DFT results

r2SCAN+rVV10//rev-vdW-DF2 gives BHBr₂* → BBr₂* + H* on Mo(110) (remark: the same calculation in rev-vdW-DF2 missed its lab check; only an estimate, as no saddle converged; a reactant or product has no intact minimum; further bonds break past the saddle) a forward barrier E_a,fwd, referenced to the adsorbed reactant of 0.53 eV and a transition-state energy relative to the gas-phase reactant of -2.51 eV.

optB88-vdW//rev-vdW-DF2 gives CH₃OH* → CH₃O* + H* on the Mo/N-terminated β-Mo₂N(001) surface (remark: the same calculation in rev-vdW-DF2 missed its lab check) a forward barrier E_a,fwd, referenced to the adsorbed reactant of 0.57 eV and a transition-state energy relative to the gas-phase reactant of -0.45 eV.

optB88-vdW//rev-vdW-DF2 gives the reaction CHCC* → CH* + C2* on Ni(111) (remark: the same calculation in rev-vdW-DF2 missed its lab check) a forward barrier E_a,fwd, referenced to the adsorbed reactant of 1.19 eV.

rev-vdW-DF2 gives the reaction CH3* → CH2* + H* on Al-terminated θ-CuAl2(001) precovered with 8.2 CH3 per nm² (lateral cell area: 1.46 nm²) (remark: this method missed its lab check on clean surfaces' barriers; the surface itself rearranges; the layer rearranges into a higher form than its reference, and a lower one may exist) a forward barrier E_a,fwd, referenced to the adsorbed reactant of 1.71 eV, an E_a of the reverse step, with the products adsorbed apart as the reference of 1.54 eV and a ΔΔE_TS (covered − clean, each vs. gas phase) of 1.23 eV.

r2SCAN+rVV10//rev-vdW-DF2 predicts that the reaction TiCpCl* → TiCl* + (Cp)* on Si-terminated C49-TiSi2(021) (axes a < c < b) (remark: the same calculation in rev-vdW-DF2 missed its lab check; the surface itself rearranges; the barrier may be far too high, as the path may not begin at the reactant's lowest pose; DFT didn't follow the whole path) has a forward barrier E_a,fwd, referenced to the adsorbed reactant of 1.43 eV.

r2SCAN+rVV10//rev-vdW-DF2 gives HCOOH* → COOH* + H* on Ru(0001) (remark: the same calculation in rev-vdW-DF2 missed its lab check) a forward barrier E_a,fwd, referenced to the adsorbed reactant of 0.06 eV and a transition-state energy relative to the gas-phase reactant of -0.96 eV.

optB88-vdW//rev-vdW-DF2 gives the reaction Sc(MeCp)2* → Sc(cyclo[C(CH2)CHCHCHCH])(MeCp)* + H* on Sc/Si-terminated ScSi(010) (axes c < a < b) (remark: the same calculation in rev-vdW-DF2 missed its lab check; the barrier may be too low, as DFT didn't follow the whole path) a forward barrier E_a,fwd, referenced to the adsorbed reactant of 1.13 eV.

rev-vdW-DF2 predicts that the elementary step CH₃C(CH₂)(CH₃)NH₂* → CH₃C(CH₂)CH₃* + NH₂* on TiN(100) with mixed N/Ti termination (remark: this method missed its lab check) has a forward barrier E_a,fwd, referenced to the adsorbed reactant of 0.86 eV.